compound, system, theory, remark, "energy of molecular adsorption, with negative values meaning bound [eV]"
a-Al2O3 with an OH site density of 7.2 sites/nm², "MoCl5 adsorbed on a full inhibitor layer of HCOOH (bound by HCOOH + OH* → CHO2* + H2O; 4.5 per nm²), simulation cell cross-section 1.11 nm²", r2SCAN+rVV10, not checked against measurements; one patch of a glass that a learned potential made; the slab has a lower form, -1.36
"hydroxylated monoclinic ZrO2(-111), with 4.5 bridging OH per nm²", "tricarbonyl(trimethylenemethane)ruthenium adsorbed on a full inhibitor layer of aniline (bound by aniline + OH* → C6H6N* + H2O; 2.3 per nm²), 1.33 nm² cell", ωB97M-V//r2SCAN+rVV10, not checked against measurements, -0.92
a-SiO2 with an OH site density of 4.1 sites/nm², "TiCl4 adsorbed on a full inhibitor layer of bis(dimethylamino)dimethylsilane (bound by SiMe2(NMe2)2 + H* → SiC4H12N* + C2H7N; 2.1 per nm²), less one molecule per cell,, simulation cell cross-section 1.45 nm²", r2SCAN+rVV10, not checked against measurements; one patch of a glass that a learned potential made; the reference layer relaxed to a lower form; the slab has a lower form, -0.55
bare W(110), "tetraisopropoxohafnium adsorbed on a full inhibitor layer of acetylacetone (enol) (bound by Hacac → C5H7O2* + ½ H2; 2.7 per nm²), 1.48 nm² cell", r2SCAN+rVV10, not checked against measurements, -0.92
a-HfO2 with an OH site density of 6.7 sites/nm², "bis(dimethylamino)dimethylsilane adsorbed, simulation cell cross-section 1.19 nm²", rev-vdW-DF2//r2SCAN+rVV10, not checked against measurements; one patch of a glass that a learned potential made, -0.95
amorphous Si3N4 with 4.3 NH2 and 4.3 NH per nm², "RuO4 adsorbed on a full inhibitor layer of octylphosphonic acid (bound by OctPO3H2 + NH2* → PC8H18O3* + NH3; 4.3 per nm²), 1.16 nm² cell", optB88-vdW//r2SCAN+rVV10, not checked against measurements; one patch of a glass that a learned potential made; the slab has a lower form, -0.48
clean TiN(100) surface, "tricarbonyl(1,3-cyclohexadiene)ruthenium adsorbed on a full inhibitor layer of butylphosphonic acid (bound by BuPO3H2 → PC4H10O3* + ½ H2; 5.6 per nm²), less one molecule per cell,, simulation cell cross-section 1.78 nm²", r2SCAN+rVV10, not checked against measurements, -0.59
bare Mo(110), "acetylacetone (enol) adsorbed, 1.12 nm² cell", r2SCAN+rVV10, -, -2.92
clean Ru(0001) surface, "(2,4-dimethylpentadienyl)(ethylcyclopentadienyl)ruthenium adsorbed, simulation cell cross-section 1.01 nm²", r2SCAN+rVV10, crowded by its periodic images; the adsorbed molecule has a nearly broken bond, -3.23
clean Cu(111) surface, "RuO4 adsorbed on a full inhibitor layer of CF3COOH (bound by CF3COOH → C2O2F3* + ½ H2; 6.1 per nm²), simulation cell cross-section 1.48 nm²", r2SCAN+rVV10, not checked against measurements; it binds more strongly between the inhibitors, -0.27
a-Ta2O5 with an OH site density of 4.7 sites/nm², "acetic acid adsorbed, simulation cell cross-section 1.27 nm²", r2SCAN+rVV10, not checked against measurements; one patch of a glass that a learned potential made; the slab has a lower form, -1.56
"Si(100)-(2×1), with one H on each dimer atom", "trimethoxy(propyl)silane adsorbed, 1.18 nm² cell", HSE06-D3(BJ)//r2SCAN+rVV10, not checked against measurements, -0.63